PET-OMat-S (machine-learned potential) predicts that HfTa2CN2 [Immm, #71] has a bulk modulus of 283 GPa.

MACE-MPA-0 (machine-learned potential) gives WNi2Ag [P4/mmm, #123] a bulk modulus of 155 GPa.

PET-OMAD-S (machine-learned potential) gives Hg3Zn4Te7 [I-4m2] a bulk modulus of 45 GPa.

MACE-MPA-0 (machine-learned potential) gives HfZrSnN [P-6m2] a bulk modulus of 162 GPa.

PET-MAD-S 1.6 (machine-learned potential) gives Ga3Al3Sb5As [P3m1, #156] a bulk modulus of 54 GPa.

HSEsol predicts that Ti2Rh2BiAs [P-4m2] has a bulk modulus of 171 GPa.

PBEsol predicts that ZnGeTeO6 [P312, #149] has a bulk modulus of 145 GPa.

HSE06 predicts that Ag4Mg2InGa [P4/mmm, #123] has a bulk modulus of 75 GPa.

PBEsol gives Al4SiGe3O14 [R-3m, #166] a bulk modulus of 232 GPa.

r2SCAN predicts that Ca2PdPtGe6 [Amm2, #38] has a bulk modulus of 87 GPa.

HISS+SOC gives K2CdPbO4 [P2/m, #10] a bulk modulus of 92 GPa.

PET-OMAD-S (machine-learned potential) predicts that Cu2HgSnS2Te2 [C2, #5] has a bulk modulus of 58 GPa.

PBEsol gives K2TiTeO6 [Fm-3m, #225] a bulk modulus of 166 GPa.

PBEsol predicts that Y2Ir2Ga [Immm, #71] has a bulk modulus of 136 GPa.

PET-OMat-S (machine-learned potential) gives ZrPtGe [F-43m, #216] a bulk modulus of 142 GPa.

PBEsol predicts that HfTiZrNi4Sb4 [I-4] has a bulk modulus of 124 GPa.